Fe₃As (Pm-3m) | MACE-MPA-0 (machine-learned potential) | aggregate compressional wave velocity VP 4.596 km s⁻¹ | speed of sound (shear waves, polycrystal) 2.123 km s⁻¹ | elastic Debye temperature θD 309.7 K
MoMg₆ (Fm-3m) | PET-OMat-S (machine-learned potential) | aggregate compressional wave velocity VP 5.794 km s⁻¹ | speed of sound (shear waves, polycrystal) 3.481 km s⁻¹ | elastic Debye temperature θD 409.1 K
W3Ir (Pm-3n) | MACE-MPA-0 (machine-learned potential) | aggregate compressional wave velocity VP 5.246 km s⁻¹ | speed of sound (shear waves, polycrystal) 2.394 km s⁻¹ | elastic Debye temperature θD 323.7 K
half-Heusler TiNiPb | PET-OMat-S+D3(BJ) (machine-learned potential) | aggregate compressional wave velocity VP 4.479 km s⁻¹ | speed of sound (shear waves, polycrystal) 2.377 km s⁻¹ | elastic Debye temperature θD 303.4 K